{"formula": "F5Li2MoO", "sg": "Cm", "case": "Vac_{F}[0] (site 2 of 3), 27-atom cell", "xc": "DFT-PBEsol", "M_tot per cell [μB]": 4}
{"formula": "Ag2SrZn2 (1 0 0)", "sg": "P4/nmm", "case": "6.7 Å film", "xc": "BEEF-vdW", "remark": "doubtful: it includes the strain energy of another functional's geometry", "γ_surf [J m⁻²]": 0.66}